Computed values

Within r2SCAN, a Si dangling bond (backed by three N) with B in place of the Si near the interface of Si3N4 on the polar faces of GaN (5.1 Å into the amorphous Si3N4 from interface 2, the N face, (000-1), of GaN against Si3N4) (remark: one site in one model; not checked against measurements) is found to have a passivation reaction energy (negative if exothermic) exchanging atoms with α-rhombohedral B and Si (Fermi level at mid-gap of GaN) of -1.35 eV.